According to DD-r2SCANH with spin-orbit coupling, Sb2O3 in Pccn has a DD-r2SCANH minimum direct gap minus fundamental gap of 0.00 eV. At the r2SCAN level, Li2YbPb in Fm-3m shows an enthalpy of formation of -0.47 eV/atom. According to r2SCAN+rVV10, LaBi2 in C2/m has a cell volume per atom of 32.0 Å³ per atom. According to r2SCAN, Ni6H in R-3 has an enthalpy of formation of 0.06 eV/atom. According to HSE06, RbY2SbSe2 in P-3m1 has a calculated direct band gap of 1.99 eV. At the HSE06 level, GaTi2TaO8 in Pmmm shows a calculated electronic band gap of 2.89 eV. At the HSE06 level, Cs2HgCdF6 in Fm-3m shows a calculated direct band gap of 3.73 eV. In the lab, CuFeS2 (I-42d) shows a Néel temperature of 825 K (chalcopyrite). At the r2SCAN fit to orders, Monte Carlo level, CuFeS2 in I-42d (transition: Néel) shows an antiferromagnetic ordering temperature T_N by total-energy mapping of 866 K. At the an independent-particle absorption spectrum (r2SCAN+rVV10, shifted to HSE06's gap) level, Na6MgSe3S in P6_3mc (gap: HSE06, wavelength: 589, thickness: 500) shows a Vd of 14.2. According to r2SCAN, Li2GeWO6 in Pnn2 has a cell volume per atom of 10.1 Å³ per atom. At the r2SCAN level, U2SnN2 in I4/mmm shows a D_calc of 10.70 g/cm^3, an E_hull (compound itself excluded from the hull) of -58 meV atom⁻¹, an energy of cohesion of 6.07 eV/atom and a total DOS at the Fermi energy of 0.90 per eV per atom. At the PBE level, MgC2O4 in P2_1/c shows a cell volume per atom of 10.8 Å³ per atom.